First-principles data

Compound & Symmetry & Case & Functional & Result \\
\hline
CrHfCN & #51 & 2 + 2 superlattice & DFT (PBEsol) & D(E) averaged from about 0.4 eV below to about 0.4 eV above E$_{F}$ 0.470 states/eV per atom; spin polarisation in the vicinity of the Fermi level 42.93 %; maximum local spin moment 2.495 Bohr magnetons; MAE (positive for easy axis) 0.009 meV per atom; magnetocrystalline anisotropy energy per unit volume (positive values favor an easy axis) 0.143 MJ/m³; orbital magnetic moment of the most magnetic element -0.012 Bohr magnetons \\
GaAlO$_{2}$ & #166 & - & rSCAN & D(E) averaged from about 0.4 eV below to about 0.4 eV above E$_{F}$ 0.022 states/eV per atom \\
FeIr$_{4}$ZnGa$_{2}$ & #123 & - & vdW-DF2 & D(E) averaged from about 0.4 eV below to about 0.4 eV above E$_{F}$ 0.497 states/eV per atom; spin polarisation in the vicinity of the Fermi level -35.12 %; maximum local spin moment 3.013 Bohr magnetons \\
Sc$_{4}$RuCu$_{2}$Ga & #166 & - & r²SCAN-L & D(E) averaged from about 0.4 eV below to about 0.4 eV above E$_{F}$ 0.598 states/eV per atom \\
NbMoSe$_{4}$ & #160 & 1 + 1 superlattice & HSE06+D3(BJ) & D(E) averaged from about 0.4 eV below to about 0.4 eV above E$_{F}$ 0.315 states/eV per atom \\
FeCo$_{2}$Zn & #225 & - & r²SCAN-L & D(E) averaged from about 0.4 eV below to about 0.4 eV above E$_{F}$ 0.729 states/eV per atom; spin polarisation in the vicinity of the Fermi level -43.70 %; maximum local spin moment 2.639 Bohr magnetons \\
TiSnSe$_{2}$S$_{2}$ & #10 & 2 + 2 superlattice & HSE06+D3(BJ) & D(E) averaged from about 0.4 eV below to about 0.4 eV above E$_{F}$ 0.094 states/eV per atom \\
AgLaPdPtAl$_{2}$ & #13 & 2 + 2 superlattice & N12 & D(E) averaged from about 0.4 eV below to about 0.4 eV above E$_{F}$ 0.558 states/eV per atom \\